Zr2SeS3 (C2/m), (100)-oriented surface, terminated by Se over 3 S by r²SCAN+rVV10 => shift of the outer Se atoms toward the vacuum, relative to the slab midplane 0.06 Å
barium tetrathiophosphate (P-3m1), (0001)-oriented surface, terminated by Ba over 3 S by r²SCAN+rVV10 => shift of the outer Ba atoms toward the vacuum, relative to the slab midplane -0.18 Å
Pt2Sr2Ge (Fdd2), (010)-oriented surface, terminated by a half layer of Ge over Sr by DFT-r2SCAN => shift of the outer Ge atoms toward the vacuum, relative to the slab midplane -0.23 Å
C9H6CoN6O2 (C2/m), (100)-oriented surface, terminated by N over N by r²SCAN+rVV10 => shift of the outer N atoms toward the vacuum, relative to the slab midplane -0.23 Å
tetraindium triselenide (Pnnm), (010)-oriented surface, terminated by InSe over In and Se by r²SCAN+rVV10 => shift of the outer Se atoms toward the vacuum, relative to the slab midplane -0.08 Å, shift of the outer In atoms toward the vacuum, relative to the slab midplane -0.40 Å
LaRhSn2 (Cmcm), (150) surface, ending in 2 Rh over Sn by DFT-r2SCAN => shift of the outer Rh atoms toward the vacuum, relative to the slab midplane -0.72 Å
wurtz-stannite HgCu2SiSe4, (230)-oriented surface, terminated by a half layer of Cu4Hg2Si2Se6 over Se by DFT-r2SCAN => shift of the outer Hg atoms toward the vacuum, relative to the slab midplane -0.60 Å, shift of the outer Si atoms toward the vacuum, relative to the slab midplane -0.93 Å, shift of the outer Cu atoms toward the vacuum, relative to the slab midplane -0.74 Å
HoSe2 (P4/nmm), (111)-oriented surface, terminated by Ho over Se by DFT-r2SCAN => shift of the outer Ho atoms toward the vacuum, relative to the slab midplane -0.36 Å
titanium(IV) oxide(B), (001)-oriented surface, terminated by O over O and Ti2O by DFT-r2SCAN => shift of the outer O atoms toward the vacuum, relative to the slab midplane -0.01 Å
CuMnFeS4 (P4122), (110) surface, ending in Cu over Mn2Fe2S8 by DFT-r2SCAN => shift of the outer Cu atoms toward the vacuum, relative to the slab midplane -1.97 Å
SnAgLa3S7 (P63), (10-10)-oriented surface, terminated by a half layer of Ag over 2 S by DFT-r2SCAN => shift of the outer Ag atoms toward the vacuum, relative to the slab midplane -0.19 Å
IrSr4O6 (R-3c), (11-20)-oriented surface, terminated by 2 Sr over 2 O by DFT-r2SCAN => shift of the outer Sr atoms toward the vacuum, relative to the slab midplane -0.26 Å
chlorargyrite (silver monochloride), (110)-oriented surface, terminated by AgCl over AgCl by DFT-r2SCAN => shift of the outer Ag atoms toward the vacuum, relative to the slab midplane -1.57 Å, shift of the outer Cl atoms toward the vacuum, relative to the slab midplane 0.85 Å
Co3Cr4P6O24 (P-1), (001)-oriented surface, terminated by O over Cr, O and P by r²SCAN+U => shift of the outer O atoms toward the vacuum, relative to the slab midplane -0.03 Å
Ga2Rh2ScLa (P-3m1), (0001)-oriented surface, terminated by a half layer of La over Ga by DFT-r2SCAN => shift of the outer La atoms toward the vacuum, relative to the slab midplane -0.45 Å
rubidium hexabromoantimonate(IV) (Fm-3m), (111)-oriented surface, terminated by RbBr3 over Sb by r²SCAN+rVV10 => shift of the outer Br atoms toward the vacuum, relative to the slab midplane 0.00 Å, shift of the outer Rb atoms toward the vacuum, relative to the slab midplane -0.29 Å
W3Se4S2 (P-6m2), (0001)-oriented surface, terminated by Se over W, Se and S by r²SCAN+rVV10 => shift of the outer Se atoms toward the vacuum, relative to the slab midplane 0.00 Å
GaSO4F (P-1), (100)-oriented surface, terminated by a half layer of O over S, a half layer of O and O by DFT-r2SCAN => shift of the outer O atoms toward the vacuum, relative to the slab midplane 0.06 Å
Mn2GeS4 (Pnma), (100)-oriented surface, terminated by Mn over 2 S by DFT-r2SCAN => shift of the outer Mn atoms toward the vacuum, relative to the slab midplane -1.54 Å
Al3RhNb2 (P63/mmc), (10-11)-oriented surface, terminated by a half layer of Rh over 2 Al by DFT-r2SCAN => shift of the outer Rh atoms toward the vacuum, relative to the slab midplane -0.37 Å
Sr2Sb2O5 (Pnma), (100)-oriented surface, terminated by O over 2 Sb by DFT-r2SCAN => shift of the outer O atoms toward the vacuum, relative to the slab midplane -0.21 Å
BeCu2GeSe4 (I-42m), (001)-oriented surface, terminated by a half layer of Cu over 2 Se by DFT-r2SCAN => shift of the outer Cu atoms toward the vacuum, relative to the slab midplane -1.02 Å
Al3CuAs2Se2 (P-4m2), (114)-oriented surface, terminated by Al3CuAs2Se2 over Al3CuAs2Se2 by DFT-r2SCAN => shift of the outer As atoms toward the vacuum, relative to the slab midplane 0.23 Å, shift of the outer Cu atoms toward the vacuum, relative to the slab midplane -0.60 Å
Sc2Ba3O6 (I4/mmm), (001)-oriented surface, terminated by O over Ba by DFT-r2SCAN => shift of the outer O atoms toward the vacuum, relative to the slab midplane -0.04 Å
FeNi2O4 (Fd-3m), (111)-oriented surface, terminated by a half layer of Ni over Fe by DFT-r2SCAN => shift of the outer Ni atoms toward the vacuum, relative to the slab midplane -0.06 Å
BaGe2F6 (C2/c), (11-1) surface, ending in F over Ge (out of GeF), F (out of GeF), F and Ge by DFT-r2SCAN => shift of the outer F atoms toward the vacuum, relative to the slab midplane -1.40 Å
AlCa3Sb3 (Pnma), (001)-oriented surface, terminated by Ca over CaSb by r²SCAN+rVV10 => shift of the outer Ca atoms toward the vacuum, relative to the slab midplane -0.42 Å
alpha2-trititanium aluminide, (0001)-oriented surface, terminated by Ti3Al over Ti3Al by DFT-r2SCAN => shift of the outer Ti atoms toward the vacuum, relative to the slab midplane -0.09 Å, shift of the outer Al atoms toward the vacuum, relative to the slab midplane 0.06 Å
Rh3Y2Ge (R-3m), (10-11)-oriented surface, terminated by a half layer of Rh over Y by DFT-r2SCAN => shift of the outer Rh atoms toward the vacuum, relative to the slab midplane -0.13 Å
Ni2SrSi (Pmmn), (001)-oriented surface, terminated by Sr over Ni2Si by DFT-r2SCAN => shift of the outer Sr atoms toward the vacuum, relative to the slab midplane -0.13 Å
Sc6GeTe3Se2 (C2/m), (131)-oriented surface, terminated by Sc over Sc4GeTe3Se2 by DFT-r2SCAN => shift of the outer Sc atoms toward the vacuum, relative to the slab midplane -0.41 Å
Zn3Cu2Sc2 (C2/m), (010)-oriented surface, terminated by Zn3Cu2Sc2 over Zn3Cu2Sc2 by DFT-r2SCAN => shift of the outer Sc atoms toward the vacuum, relative to the slab midplane -0.13 Å, shift of the outer Cu atoms toward the vacuum, relative to the slab midplane -0.03 Å, shift of the outer Zn atoms toward the vacuum, relative to the slab midplane -0.05 Å